When gaseous Cr(acac)2 (name: bis(acetylacetonato)chromium) is calculated with ωB97X-D3(BJ), the ZPVE is 6.193 eV. When an unsupported (101) nanosheet comprising 8 cationic layers of orthorhombic Pbcn-Hf$_{0.5}$Zr$_{0.5}$O$_2$ (indices based on a 4.9 × 5.7 × 5.2 Å unit cell, layered Hf/Zr ordering, bare surfaces) is calculated with one-shot HSE06 on r²SCAN+rVV10 orbitals and geometries (remark: not checked against measurements; it may have no barrier to the lower form; only metastable; the k-mesh can miss a band edge), the electron affinity E$_{ea}$ of the termination with the higher vacuum energy, using the bulk conduction band edge is 1.63 eV and the electron affinity χ of the lower-E$_{vac}$ face, referenced to the bulk conduction band minimum is 0.71 eV. When the reaction O-Hf(NEtMe)3* + HCOOH → O-Hf(NEtMe)2(O2CH)* + HNEtMe (co-reactant's ligand exchange; following O-H* + Hf(NEtMe)4 → O-Hf(NEtMe)3* + HNEtMe; the grafted Hf is bonded to one O and one OH of the surface) on α-cristobalite SiO2(101) with 4.9 single silanols per nm² (1.63 nm² cell) is calculated with r²SCAN+rVV10 (remark: other bonds change too), the ΔE$_{ZPE}$ of the overall reaction, from separated reactants to separated products is 0.10 eV. We ran RPBE//rev-vdW-DF2 on chain-C6(ad) → CCCCC(ad) + C(ad) on the Si termination of NbSi$_2$(10-12) (chain-C6: a chain of bare carbon atoms) (remark: the surface itself rearranges) and found that its E$_{TS}$ − E$_{IS}$, with the adsorbed reactant as initial state is 1.95 eV.